First-principles data

DFT-HSE06 run on β-Ga2O3 (space group C2/m), F on O's site next to Ti on Ga's site, charge +1, spin 1/2, on the O site with 3 Ga at a mean 1.91 Å and the Ga site with 6 O at a mean 2.00 Å, about C1 symmetry, nucleus: Ga with 6 O at 1.93 to 2.09 Å, 3.03 Å from the atom with the most spin finished: nuclear quadrupole coupling constant (NQCC) of gallium-69 = 8.34 MHz, EFG asymmetry parameter η = 0.66, Voronoi spin population of the atom = 0.007 electrons, site-projected net spin of s character (PAW sphere) = 0.007 electrons, p-projected spin magnetization within the atom's PAW sphere = 0.002 electrons, atomic d spin population ρd (PAW sphere) = 0.001 electrons